ordered WSi0.5Ge0.5 in P2/m, at the lattice parameters of Ti2SiGe / GGA-PBEsol / average nearest-neighbor distance ⟨d_NN⟩ 2.522 Å / average W-site bond length (12 nearest neighbors) 2.793 Å
SiGe in P-4m2, +1% uniaxial strain along [100] / r²SCAN / total energy per atom referenced to zero strain 0.984 meV atom⁻¹ / stress along the uniaxial loading direction (positive for tension) 1.550 GPa
TaPd4 in I4/m / GGA-PBEsol / volume per atom 14.9 Å^3/atom
Al2 Fe3 Ga1 in P4/mmm / vdW-DF-cx / magnetic moment per atom 0.35 μB per atom